Calculated properties

r2SCAN+rVV10 predicts that Sn₂MoO₅ (space group P2₁/c, #14) has a density ρ of 5.25 g/cc, an energy relative to the most stable decomposition products of 120 meV per atom and an E_coh of 5.18 eV atom⁻¹.
r2SCAN gives Ca₃Ag₄Ga₄ (space group Immm, #71) (spin-unpolarized) a density ρ of 5.91 g/cc, an E_coh of 2.99 eV atom⁻¹ and a DOS(E_F) of 0.625 per eV per atom.
r2SCAN gives Y₃Au₄Zn₂ (space group Amm2, #38) a density ρ of 10.51 g/cc, an energy relative to the most stable decomposition products of 9 meV per atom, an E_coh of 4.02 eV atom⁻¹ and a DOS(E_F) of 0.58 per eV per atom.
r2SCAN+rVV10 gives PdInSn₂ (space group Cmce, #64) a density ρ of 8.58 g/cc, an energy relative to the most stable decomposition products of 37 meV per atom, an E_coh of 3.81 eV atom⁻¹ and a DOS(E_F) of 0.28 per eV per atom.
r2SCAN predicts that CsGa₇ (space group R-3m, #166) has a density ρ of 5.60 g/cc, an energy relative to the most stable decomposition products of -45 meV per atom, an E_coh of 2.73 eV atom⁻¹ and a DOS(E_F) of 0.20 per eV per atom.
r2SCAN gives Nb₂CuSi₂ (space group Immm, #71) a density ρ of 7.00 g/cc, an energy relative to the most stable decomposition products of 24 meV per atom, an E_coh of 5.77 eV atom⁻¹ and a DOS(E_F) of 0.42 per eV per atom.
r2SCAN gives TcZnSn₄ (space group I4/mcm, #140) a density ρ of 8.30 g/cc, an energy relative to the most stable decomposition products of -1 meV per atom, an E_coh of 3.50 eV atom⁻¹ and a DOS(E_F) of 0.21 per eV per atom.
optB86b-vdW gives Li₃In₂ (space group R-3m, #166) a density ρ of 4.43 g/cc, an energy relative to the most stable decomposition products of -10 meV per atom and a DOS(E_F) of 0.22 per eV per atom.
Experiment gives LaSe (Fm-3m) a cohesive energy of 1062 kJ/mol, or 5.503 eV per atom (extrapolated to 0 K from high temperature, Knudsen effusion mass spectrometry). r2SCAN gives rock-salt lanthanum monoselenide (space group Fm-3m, #225) a density ρ of 6.36 g/cc, an energy relative to the most stable decomposition products of -114 meV per atom, an E_coh of 5.49 eV atom⁻¹ and a DOS(E_F) of 0.64 per eV per atom.
r2SCAN predicts that RbPd4Sb12 (space group Im-3) has a density ρ of 7.42 g/cc, an energy relative to the most stable decomposition products of 12 meV per atom, an E_coh of 3.10 eV atom⁻¹ and a DOS(E_F) of 0.55 per eV per atom.
r2SCAN+U predicts that VSiO₃ (space group R-3, #148) has a density ρ of 4.61 g/cc and an energy relative to the most stable decomposition products of 110 meV per atom.
r2SCAN gives Hf₃SiC₂ (space group P6₃/mmc, #194) a density ρ of 11.20 g/cc, an energy relative to the most stable decomposition products of 58 meV per atom, an E_coh of 7.45 eV atom⁻¹ and a DOS(E_F) of 0.27 per eV per atom.
r2SCAN+rVV10 gives SrPd (space group Pm-3m) a density ρ of 6.48 g/cc, an E_coh of 3.71 eV atom⁻¹ and a DOS(E_F) of 0.313 per eV per atom.
r2SCAN predicts that YZrN2 (space group R-3m) has a density ρ of 6.57 g/cc, an energy relative to the most stable decomposition products of -7 meV per atom, an E_coh of 6.82 eV atom⁻¹ and a DOS(E_F) of 0.23 per eV per atom.
r2SCAN gives Y₂Ni₂Ga (space group Immm, #71) a density ρ of 6.60 g/cc, an energy relative to the most stable decomposition products of -10 meV per atom, an E_coh of 4.63 eV atom⁻¹ and a DOS(E_F) of 0.57 per eV per atom.
r2SCAN+U predicts that Ca₂VO₃ (space group Immm, #71) has a density ρ of 4.01 g/cc and an energy relative to the most stable decomposition products of 42 meV per atom.
In the lab, Ta2C (P-3m1) shows a density of 15.1 g/cm³ (298 K). In the lab, Ta2C (hexagonal) shows a cohesive energy of 8.58 eV per atom (atomization energy from thermochemical data at 298 K). r2SCAN gives anti-CdI2-type tantalum hemicarbide a density ρ of 14.99 g/cc, an E_coh of 8.54 eV atom⁻¹ and a DOS(E_F) of 0.21 per eV per atom.
r2SCAN gives Y₄RuIn₃ (space group P4/mmm, #123) a density ρ of 6.73 g/cc, an energy relative to the most stable decomposition products of 16 meV per atom and a DOS(E_F) of 0.42 per eV per atom.
r2SCAN gives Sc₂V₄O₉ (space group P-3c1, #165) a density ρ of 4.58 g/cc, an energy relative to the most stable decomposition products of 42 meV per atom and an E_coh of 6.50 eV atom⁻¹.
HSE06 gives SmIO₅ (space group C2/c, #15) a density ρ of 5.95 g/cc and an energy relative to the most stable decomposition products of 57 meV per atom.
r2SCAN gives LuMoC₂ (space group Pnma, #62) a density ρ of 9.92 g/cc, an energy relative to the most stable decomposition products of 30 meV per atom, an E_coh of 6.70 eV atom⁻¹ and a DOS(E_F) of 0.36 per eV per atom.
r2SCAN predicts that KNd₂NbO₆ (space group C2/m, #12) has a density ρ of 5.66 g/cc and an energy relative to the most stable decomposition products of -28 meV per atom.
r2SCAN predicts that SrRu₂Zn₂B (space group P4/mmm, #123) has a density ρ of 7.15 g/cc, an energy relative to the most stable decomposition products of 30 meV per atom, an E_coh of 4.17 eV atom⁻¹ and a DOS(E_F) of 0.63 per eV per atom.
Experimentally, Cu2ZnGeS4 (Pmn21) has a density of 4.37 g/cm³ (orthorhombic). r2SCAN+rVV10 predicts that wurtzite-stannite copper zinc germanium sulfide has a density ρ of 4.46 g/cc, an energy relative to the most stable decomposition products of 6 meV per atom and an E_coh of 3.84 eV atom⁻¹.